Computed values

[r²SCAN] near-interface O_i at the Al0.25Ga0.75N(0001)/Al2O3 interface, 5.9 Å into the Al0.25Ga0.75N from interface 1, the Ga face, (0001), of Al0.25Ga0.75N against Al2O3, bonded to 1 Al + 3 Ga at charge +2, bonded to 1 Al + 2 Ga at charge -2 (remark: one site in one model; a metastable level in HSE06; the same calculation in HSE06 missed its lab check): 0/-1 CTL relative to the Al0.25Ga0.75N VBM = 2.74 eV
[HISS] an Al dangling bond (backed by three N) with Ge in place of the Al near the interface of Si3N4 on the polar faces of Al0.25Ga0.75N, 0.7 Å into the Al0.25Ga0.75N from interface 1, the metal face, (0001), of Al0.25Ga0.75N against Si3N4 (remark: one site in one model; the same calculation in HSE06 missed its lab check): +1/0 CTL relative to the Al0.25Ga0.75N VBM = 2.09 eV
[r²SCAN] an N vacancy near the interface of SiO2 on the polar faces of Al0.25Ga0.75N, 3.9 Å into the Al0.25Ga0.75N from interface 1, the metal face, (0001), of Al0.25Ga0.75N against SiO2, at a site bonded to 2 Al + 2 Ga (remark: one site in one model; includes a wider rearrangement of the stack; the same calculation in HSE06 missed its lab check): +1/0 CTL relative to the Al0.25Ga0.75N VBM = 2.59 eV, 0/-1 CTL relative to the Al0.25Ga0.75N VBM = 2.87 eV